compound, space group, system, method, remark, result
TiHf₄C₅, No. 166, -, r2SCAN, -, mean density of states in a window of roughly ±0.2 eV centred on EF 0.128 states/eV per atom
hexagonal Co₃N, -, -, PBEsol, -, total magnetic moment per atom 0.6 Bohr magnetons per atom
RhCoInAl, F-43m, -, vdW-DF3-opt1, -, incompressibility 177 GPa
Ac2O3, P-3m1, -1% biaxial strain in the (0001) plane, OFR2, doubtful, reciprocal of the direction-averaged inverse hole effective mass 1.215 m0
Ag, Fm-3m, -1.5% biaxial strain in the (110) plane, r2SCAN, -, "mean density of states in a window of roughly ±0.2 eV centred on EF 0.254 states/eV per atom; ⟨vF⟩ 14.81 10⁵ m/s; average in-plane normal stress (+ tensile, − compressive) -2.547 GPa"
TaHfS₂Se₂, -, "2D form, biaxial in-plane strain ε = +1.2%", r2SCAN, -, E_vac − EF 5.0 eV
Zn₂HgCdS₄, No. 121, -, DD-PBE0, -, calculated bandgap energy 1.9 eV
Zr2Nb2Ge3, C2/m, +2.25% biaxial strain in the (001) plane, r2SCAN, -, volume per atom 19 A^3/atom
HgCd₂Mg₃Te₆, No. 8, under uniaxial strain of -3% in the [100] direction, r2SCAN, -, conduction-band effective mass 0.15 m0
Cu4NiSn, C2, on the lattice of Cu4AuSn, LDA, -, calculated bandgap energy 0.0 eV
Al5PtPd2, I4/mmm, -, HISS, -, calculated bandgap energy 0.0 eV
Na₃SF, No. 221, -, r2SCAN, -, formation energy from the elements -1.9 eV/atom